ZnMnSnO4 (P4122) by r²SCAN+U → average Bader volume per Zn atom 8.9 Å³, average Bader volume per Mn atom 12.5 Å³, average Bader volume per Sn atom 9.9 Å³, average Bader volume per O atom 13.3 Å³
TaRh2Zn (I4/mmm) by r2SCAN meta-GGA → unscreened free-carrier plasma energy ħω_p 4.98 eV, smallest principal Drude plasma energy ħω_p 2.52 eV, energy of the lowest plasmon mode 11.25 eV, αs (opaque sample) 44 %, visible light transmission (VLT) through a 10 nm film 18 %, hyperbolic bandwidth 0.53 eV